DFT results

With RPBE//r2SCAN+rVV10, we obtain for the reaction SiH4(g) + H* → SiH3* + H2(g) (exchange with a surface group; the molecule's Si atom gives one of its own H atoms to the leaving group, and takes the surface's) at a surface Si atom that is rebonded to a step on stepped H-covered Si(001)-(2×1) with SB steps of the rebonded type (surface supercell of 4.73 nm²) (remark: not checked against measurements) a barrier height referenced to the adsorbed state of 2.26 eV, a ΔE_TS with reactants at infinite separation as reference of 2.39 eV, a ΔE‡_rev (adsorbed products) of 2.36 eV and an energetic span δE, max(E_j − E_i) with state j after state i, desorption included of 2.39 eV.
With ωB97M-V//r2SCAN+rVV10, we obtain for the reaction O-H* + Ru(C6H6)(chd) → O-Ru(chd)(C6H6·H)* (Ru(C6H6)(chd) = (benzene)(1,3-cyclohexadiene)ruthenium) on amorphous SiO₂ surface with an OH density of 4.1 nm⁻² (supercell area of 1.45 nm²) (remark: r2SCAN+rVV10 missed its lab check on barriers; a lower path may exist; one patch of a glass that a learned potential made; the slab has a lower form) a surface reaction barrier starting from the adsorbed state of 2.31 eV and a ΔE‡ relative to the separated reactants of 1.15 eV.
With rev-vdW-DF2//r2SCAN+rVV10, we obtain for the reaction SiH2Cl2(g) → SiH2Cl* + Cl* (dissociative adsorption; SiH2Cl goes to the Ge atom and Cl to the Si atom) at two neighbouring rebonded atoms at a step's foot (bare Si and bare Ge) on otherwise H-covered Si(001)-(2×1) with SB steps (rebonded) (surface supercell of 4.73 nm²) (remark: r2SCAN+rVV10 missed its lab check on barriers; a barrierless path may exist) a barrier height referenced to the adsorbed state of 0.12 eV, a ΔE_TS with reactants at infinite separation as reference of -0.54 eV and a reverse barrier height E_b,rev of 1.76 eV.
Calculations on the etch step (*N)SiF3 + HCOOH(g) → *NH + SiF3(OCHO)(g) (HCOOH breaking the last Si-N back bond; once the site has reacted with 2 HF) on β-Si₃N₄(0001) with surface densities of 6.0 NH₂/nm² and 6.0 NH/nm² (cell area 1.50 nm²) with rev-vdW-DF2//r2SCAN+rVV10 (remark: r2SCAN+rVV10 missed its lab check on barriers) yield an E(TS) − E(adsorbed state) of 0.79 eV, a saddle-point energy relative to the separated reactants of 0.13 eV, an E_a,reverse relative to an intermediate of 1.08 eV and a highest overall barrier between any state and a later state, with the desorption step counted of 0.83 eV.